Task: estimate the DFT-PBEsol result for Ni (space group Fm-3m).
Answer: magnetic moment per atom 0.6 μB per atom
In the lab, it shows a saturation moment per atom of 0.61 μB (fcc).

Q: What does optB88-vdW give for a (110) slab of Fe-Pt-Ni compound Fe2PtNi (space group Pmmm, orthorhombic) (6.3 Å thick film)?
A: The magnetic moment per atom is 1.7 μB per atom.

Task: estimate the DFT-PBEsol result for the (11-20) surface of CoAl3 (space group R-3m) (7.0 Å film).
Answer: magnetic moment per atom 0.2 μB per atom

Q: What does DFT-PBEsol give for a (100) film of HfTiSi2 (about 7 Å thick (on the ordered crystal's own axes), with V for the outermost Ti)?
A: The magnetic moment per atom is 0.2 μB per atom.